| crystal | theory | elastic constant C33 [GPa] | elastic constant C44 [GPa] | elastic constant C66 [GPa] |
|---|---|---|---|---|
| cattierite (cobalt disulphide) | DFT (PBEsol) | 276 | 83.6 | 83.6 |